DFT results

Crystal & Symmetry & System & Method & Electron affinity [eV] \\
\hline
Al3 Ga2 P5 & C2, monoclinic & (100) slab, film thickness 17.3 Å & HSE03 & 4.44 \\
B2 P1 Sb1 & R3m, rhombohedral & (11-20) slab, film thickness 3.5 Å & LAK & 4.03 \\
Li1 S2 Y1 & I41/amd, tetragonal & (110) slab, film thickness 9.5 Å & HSE & 2.69 \\
CdZn2O3 & I-4m2 & (100) surface, 8.3 Å film & HSE & 4.33 \\
As1 Ca2 Mg1 P1 & Cmc21, orthorhombic & (110) slab, film thickness 12.2 Å & HSE & 2.02 \\
Sr2GeNAs & P21/m & (010) surface, 7.9 Å film & GGA-PBEsol & 2.78 \\
Hg2 S2 Te3 Zn3 & Imm2, orthorhombic & (010) slab, film thickness 6.4 Å & GGA-PBEsol & 4.26 \\
Fr1 K2 Nb1 O4 & I-42m, tetragonal & (100) slab, film thickness 16.2 Å & r²SCAN & 1.98 \\
alpha-cristobalite GeO2 & P41212 & (100) surface, 12.5 Å film & r²SCAN & 4.57 \\
K2HgCl4 & C2/m & (001) surface, 13.8 Å film & SCAN+rVV10 & 3.10 \\
Mg1 Rb1 Sb1 & P4/nmm, tetragonal & (100) slab, film thickness 17.0 Å & HSEsol+SOC & 2.34 \\
La2 O6 Pt1 Zn1 & R-3, rhombohedral & (11-20) slab, film thickness 8.5 Å & HSE & 4.22 \\